Computed values

- PbCd5Se4Te2 in No. 156: r²SCAN electron effective mass 0.21 electron masses
- BaCu2TiS4 in I222, at 3 GPa: PBEsol electron effective mass 0.38 electron masses